First-principles data

SiH3N(CH3)2 adsorbed on Co/Si-terminated CoSi(100) precovered with 1.3 iPr-amd per nm², 1.56 nm² cell, iPr-amd: N,N'-diisopropylacetamidinate | RPBE//rev-vdW-DF2 (remark: the same calculation in rev-vdW-DF2 missed its lab check on clean surfaces; it may split as it lands; an adsorbed state may be short-lived; the clean surface's cell may differ in width) | adsorption energy difference from the bare surface (positive if weaker) 1.48 eV
A15 Mo3Pt in Pm-3n, crystal structure from r2SCAN | HSE06 + Boltzmann transport with a constant relaxation time (remark: the same calculation in r2SCAN missed its lab check on Hall coefficients for a constant mean free path; the lattice has imaginary phonons at 295 K in one or more functionals) | low-field ordinary Hall constant at 295 K (positive if hole-like) -1.80 ×10⁻¹⁰ m³/C